Simulation summary

When wurtzite AlN co-doped with Ca (16.7% of cation sites) and Si (16.7% of cation sites) ((0001) film, +2% epitaxial strain, one Al$_{32}$Ca$_{8}$Si$_{8}$N$_{48}$ SQS supercell) is calculated with r2SCAN+rVV10, the average bond length l$_{av}$ of N is 1.885 angstrom.